Calculated properties

Task: estimate the revPBE result for MnAu2 (I4/mmm, no. 139) (-1.5% isotropic strain within the (001) plane).
Answer: calculated energy gap 0.00 eV